r²SCAN+rVV10 gives BiSbOS2 (P4/nmm, no. 129) a mass per unit volume of 6.57 g/cm³, an energy above the convex hull of competing phases of 29 meV atom⁻¹ and a cohesive energy of 3.60 eV atom⁻¹.
DFT-r2SCAN predicts that Be2Pt2Os3Tc (P4mm, no. 99) has a mass per unit volume of 17.55 g/cm³, an energy above the convex hull of competing phases of 124 meV atom⁻¹, a cohesive energy of 6.50 eV atom⁻¹ and a Fermi-level density of states of 0.49 per eV per atom.
DFT-r2SCAN predicts that LaAcGa2O6 (Imm2) has a mass per unit volume of 8.27 g/cm³ and a cohesive energy of 5.98 eV atom⁻¹.
DFT-r2SCAN gives BCl3 (P63/m, no. 176) a mass per unit volume of 1.75 g/cm³, an energy above the convex hull of competing phases of -427 meV atom⁻¹ and a cohesive energy of 3.64 eV atom⁻¹. Experimentally, BCl3 (hexagonal, P63) has a density of 1.8 g/cm³ (calculated from unit cell).
DFT-r2SCAN gives SnCaP2Se6 (R3, no. 146) a mass per unit volume of 4.05 g/cm³, an energy above the convex hull of competing phases of 36 meV atom⁻¹ and a cohesive energy of 3.37 eV atom⁻¹.
r²SCAN+rVV10 gives Au3NaRb2Sb2 (R-3m, no. 166) a mass per unit volume of 6.94 g/cm³, an energy above the convex hull of competing phases of 91 meV atom⁻¹ and a cohesive energy of 2.87 eV atom⁻¹.
DFT-r2SCAN predicts that LiMg2Au (Fm-3m) has a mass per unit volume of 6.02 g/cm³, an energy above the convex hull of competing phases of -37 meV atom⁻¹, a cohesive energy of 2.60 eV atom⁻¹ and a Fermi-level density of states of 0.31 per eV per atom.
DFT-r2SCAN predicts that Co9WTi2 (R3m, no. 160) has a mass per unit volume of 9.77 g/cm³, an energy above the convex hull of competing phases of 80 meV atom⁻¹, a cohesive energy of 5.05 eV atom⁻¹ and a Fermi-level density of states of 0.81 per eV per atom.
DFT-r2SCAN predicts that Nb4Na2O11 (Cmm2, no. 35) has a mass per unit volume of 4.43 g/cm³, an energy above the convex hull of competing phases of 31 meV atom⁻¹ and a cohesive energy of 6.26 eV atom⁻¹. In experiments on Nb4Na2O11 (C2/c), the density is 4.75 g/cm³ (directly measured density).
DFT-r2SCAN gives CaPb4(PO4)3(OH) (P3) a mass per unit volume of 6.36 g/cm³ and a cohesive energy of 5.04 eV atom⁻¹.
DFT-r2SCAN predicts that NaRbSiO3 (Pna21, no. 33) has a mass per unit volume of 3.56 g/cm³, an energy above the convex hull of competing phases of -8 meV atom⁻¹ and a cohesive energy of 5.04 eV atom⁻¹.
r²SCAN+rVV10 gives SnPbSe2 (R-3m, no. 166) a mass per unit volume of 7.20 g/cm³, an energy above the convex hull of competing phases of 26 meV atom⁻¹ and a cohesive energy of 3.54 eV atom⁻¹.
DFT-r2SCAN gives HgHo (Pm-3m, no. 221) a mass per unit volume of 12.26 g/cm³, an energy above the convex hull of competing phases of -52 meV atom⁻¹ and a Fermi-level density of states of 0.65 per eV per atom.
DFT-r2SCAN predicts that MgLiH3 (Pnma, no. 62) has a mass per unit volume of 1.23 g/cm³ and a cohesive energy of 2.38 eV atom⁻¹.
DFT-r2SCAN gives alpha-TiNBr (Pmmn) a mass per unit volume of 4.12 g/cm³ and a cohesive energy of 5.21 eV atom⁻¹.
r²SCAN+rVV10 gives BeSrGe (P63/mmc, no. 194) a mass per unit volume of 4.30 g/cm³, an energy above the convex hull of competing phases of 29 meV atom⁻¹, a cohesive energy of 3.76 eV atom⁻¹ and a Fermi-level density of states of 0.21 per eV per atom.
DFT-r2SCAN gives ScUB4 (P6/mmm, no. 191) a mass per unit volume of 8.52 g/cm³, an energy above the convex hull of competing phases of 2 meV atom⁻¹, a cohesive energy of 6.46 eV atom⁻¹ and a Fermi-level density of states of 0.48 per eV per atom.
r²SCAN+rVV10 predicts that NaB2F7 (Cmcm, no. 63) has a mass per unit volume of 2.13 g/cm³ and a cohesive energy of 5.11 eV atom⁻¹.
DFT-r2SCAN predicts that KSCl6 (R-3m) has a mass per unit volume of 2.30 g/cm³, an energy above the convex hull of competing phases of 127 meV atom⁻¹, a cohesive energy of 2.07 eV atom⁻¹ and a Fermi-level density of states of 0.39 per eV per atom.
DFT-r2SCAN gives AlGaYb (P63mc, no. 186) a mass per unit volume of 7.31 g/cm³, a cohesive energy of 3.39 eV atom⁻¹ and a Fermi-level density of states of 0.487 per eV per atom.
r²SCAN+rVV10 gives vacancy-ordered double perovskite Rb2HfBr6 (Fm-3m) a mass per unit volume of 4.66 g/cm³, an energy above the convex hull of competing phases of -83 meV atom⁻¹ and a cohesive energy of 3.78 eV atom⁻¹.
DFT-r2SCAN predicts that Li7Si2 (P-3m1) has a mass per unit volume of 1.31 g/cm³, a cohesive energy of 2.50 eV atom⁻¹ and a Fermi-level density of states of 0.236 per eV per atom. Experiment gives Li7Si2 (Pbam) a density of 1.292 g/cm³.
r²SCAN+rVV10 predicts that 2M-WS2 (C2/m, no. 12) has a mass per unit volume of 7.49 g/cm³, an energy above the convex hull of competing phases of 176 meV atom⁻¹, a cohesive energy of 5.59 eV atom⁻¹ and a Fermi-level density of states of 0.32 per eV per atom. Measurements on WS2 (P63/mmc) find a cohesive energy of 5.71 eV per atom (heats of formation). Measurements on WS2 (tungstenite, P63/mmc) find a density of 7.7325 g/cm³ (X-ray).
r²SCAN+U gives FeNi3O4 (C2/m, no. 12) a mass per unit volume of 6.52 g/cm³ and an energy above the convex hull of competing phases of 37 meV atom⁻¹.